First-principles data

* boron at the Σ11 [1-10](332) symmetrical tilt grain boundary in body-centered cubic tungsten, interstitial, 4.25 solute atoms/nm²: r²SCAN minimum B-W internuclear distance 2.18 Å, net Bader charge of the B solute atom -1.11 e, dilation normal to the GB plane relative to the clean GB 0.30 Å